{"compound": "FeZrAs2", "space_group": "P4/nmm", "system": "neutral As interstitial, 32-atom cell", "method": "r2SCAN", "DOS near EF (about ±0.4 eV) [states/eV per atom]": 0.498}
{"compound": "monoclinic CuPtTe₄", "space_group": "P2/m, no. 10", "method": "vdW-DF-C09", "DOS near EF (about ±0.4 eV) [states/eV per atom]": 0.507}
{"compound": "FeSi-type AlPt", "system": "Cu on the Al site (CuAl), 1 in 16", "method": "HSE03", "DOS near EF (about ±0.4 eV) [states/eV per atom]": 0.277}
{"compound": "RhPdCuAl", "space_group": "F-43m", "system": "neutral Rh vacancy, 32-atom cell", "method": "r2SCAN+SOC", "DOS near EF (about ±0.4 eV) [states/eV per atom]": 0.298}